Simulation summary

| Crystal | Space group | Case | Method | Volume [Å^3/atom] |
|---|---|---|---|---|
| C2SiTa | No. 156 | - | GGA-PBEsol | 12.1 |
| O4SiSn | No. 3 | -0.75% uniaxial strain along [010] | GGA-PBEsol | 14.8 |